{"compound": "clean Ta(110)", "system": "ordered monolayer of the alkyne C12H5F17 (R-C≡CH → RCC* + ½ H2, R = 1H,1H,2H,2H-perfluorodecyl), 2.61 molecules/nm², 1 per cell", "method": "rev-vdW-DF2", "remark": "not checked against measurements", "grafting energy per molecule from the vapour onto the ungrafted surface (favourable when negative) [eV]": -4.60, "reaction energy per unit area relative to the uncoated surface and gas-phase molecules (negative = favorable) [eV/nm²]": -12.0, "work function of the unfunctionalized surface [eV]": 5.06}